Computed values

| formula | system | theory | top of the phonon bands (216-site supercell) [cm-1] |
|---|---|---|---|
| germanium | at the measured lattice | r2SCAN | 297 |